DFT results

a-SiO₂ (4.1 Si-CH₃/nm²), C atom (in C7H6O; bonded to H and 2 C; one of 5 alike) of reacted benzaldehyde (turned into C8H9O (with CH3 from the slab, on Si)), surface concentration Γ = 0.69 nm⁻²
functional: PBEsol ΔSCF on r²SCAN+rVV10 geometries
remark: its lab check passed, but had no case like this; one small patch, and a learned potential made the glass; other products may be lower
C 1s binding energy (referenced to the vacuum level of the adsorbate-free surface, calibrated to one measured line): 289.17 eV